DFT results

compound; space group; theory; result
SrZr4(AsO4)6; R-3; r²SCAN; "κL along a at 300 K (BTE, r2SCAN) 0.95 W/(m K); BTE-calculated b-direction phonon thermal conductivity κph at 300 K in r2SCAN 0.95 W/(m K); c-axis κ_lat at 300 K from first-principles Boltzmann transport (r²SCAN) 0.89 W/(m K); mean free path above which phonons carry half of the heat at 300 K (Boltzmann transport, r²SCAN) 1.1 nm; average lattice thermal conductivity κL at 300 K without isotope scattering (Boltzmann transport equation, r2SCAN) 0.93 W/(m K); four-phonon scattering rate of heat-carrying phonons normalized to their total rate at 300 K (Boltzmann equation, r2SCAN functional) 28.8 %"
orthorhombic Cu3PS4 (copper thiophosphate); Pmn21; DD-r2SCANH with spin-orbit coupling; DD-r2SCANH minimum direct gap minus fundamental gap 0.09 eV
monoclinic Tl2ThTe3; C2/m; Boltzmann equation in r2SCAN+rVV10; "r2SCAN BTE coherent share of κ_lat at 300 K 13.86 %; ratio of κL in the most conductive direction to that in the least conductive at 300 K (Boltzmann transport, r²SCAN) 1.37; r2SCAN BTE phonon thermal conductivity κph in the direction of poorest heat conduction at 300 K 0.64 W/(m K); mean phonon Γ/ω at 300 K (r2SCAN BTE) 3.99 %; average lattice thermal conductivity at 300 K from the Boltzmann transport equation with r2SCAN 0.75 W/(m K)"
orthorhombic Y2AuSi3; Fmmm; r2SCAN, from the optical spectrum; ωp,intra 2.96 eV
trigonal Cu2Al3(10-10) slab; P-3m1; r²SCAN; surface formation energy 1.2 J/m2
hexagonal Sc2SbTe; P-6m2; r²SCAN; "mass per unit volume 5.43 g/cm3; signed distance to the hull of all other phases (positive above) -11 meV/atom; cohesive energy of the solid 4.49 eV atom⁻¹; electronic DOS g(EF) 0.46 per eV per atom"
ZnAlAsS; P3m1; r2SCANh; calculated E_gap 2.3 eV
orthorhombic Nd3InS6; Pnnm; Boltzmann equation in r2SCAN+rVV10; "r2SCAN BTE coherent share of κ_lat at 300 K 16.98 %; ratio of κL in the most conductive direction to that in the least conductive at 300 K (Boltzmann transport, r²SCAN) 2.44; r2SCAN BTE phonon thermal conductivity κph in the direction of poorest heat conduction at 300 K 1.22 W/(m K); mean phonon Γ/ω at 300 K (r2SCAN BTE) 2.48 %; direction-averaged lattice thermal conductivity κL at 300 K from dispersion-corrected r2SCAN 1.84 W/(m K)"